Task: estimate the DFT-LDA result for FeMnSb (P4/nmm).
Answer: electronic DOS in a window of about ±0.4 eV centered on the Fermi energy 0.937 states/eV per atom and largest local magnetic moment (spin contribution) 2.912 Bohr magnetons